Computed values

a single Pt adatom on Al(111) under 1.5% of biaxial tension by transition-state theory on RPBE (remark: not checked against measurements; the adatom is metastable, as it's lower once it enters or rearranges the surface; the prefactor is assumed, and may be tenfold off) → per-path rate constant for adatom exchange with a surface atom at 25 °C 1.6e+09 s⁻¹, per-path rate constant for adatom exchange with a surface atom at 100 °C 1.1e+10 s⁻¹, per-path rate constant for adatom exchange with a surface atom at 250 °C 9.9e+10 s⁻¹, per-path rate constant for adatom exchange with a surface atom at 400 °C 3.6e+11 s⁻¹